Compound  Space group  System  Functional  Result
CuNi₄AlP  P4/mmm, tetragonal  -  SevenNet-0 (machine-learned potential)  bulk elastic modulus 172 GPa
Cd₂I₃Cl₃  C2, monoclinic  (001) in-plane biaxial strain of +3%  HSE06 hybrid DFT  calculated band-gap energy 3.39 eV